ZrTiAs (I4/mmm, #139) by the RPA on the bulk modulus (on r2SCAN's orbitals) -> bulk modulus by the RPA 144 GPa
YGa3N4 (Cm, #8) by the RPA on the bulk modulus (on r2SCAN's orbitals) -> bulk modulus by the RPA 156.8 GPa
Zn2GeSiAs4 (I-4, #82) by the RPA on the bulk modulus (on r2SCAN's orbitals) -> bulk modulus by the RPA 74.8 GPa
YPdGa (Pnma, #62) by the RPA on the bulk modulus (on r2SCAN's orbitals) -> bulk modulus by the RPA 107.3 GPa
stannite Cu2ZnSiTe4 (I-42m) by the RPA on the bulk modulus (on r2SCAN's orbitals) -> bulk modulus by the RPA 59.5 GPa
ScZr2N2 (Immm, #71) by the RPA on the bulk modulus (on r2SCAN's orbitals) -> bulk modulus by the RPA 168 GPa
cubic spinel ZnIn2O4 by the RPA on the bulk modulus (on r2SCAN's orbitals) -> bulk modulus by the RPA 158 GPa
LaZnSbO (P4/nmm) by the RPA on the bulk modulus (on r2SCAN's orbitals) -> bulk modulus by the RPA 69.6 GPa